First-principles data

Formula & Symmetry & Functional & net magnetic moment μ [μB/atom] \\
\hline
BaIr$_{2}$O$_{5}$ & P4/mmm & DFT (r2SCAN) & 0.0 \\
ordered NiTe$_{0.5}$S$_{0.5}$ & P1 & r2SCAN+rVV10 & 0.0 \\
NaCaCrVO4 & P2/m & DFT (r2SCAN) & 0.0 \\
PbTiO$_{2}$ & P2/m & r2SCAN+U+rVV10 & 0.0 \\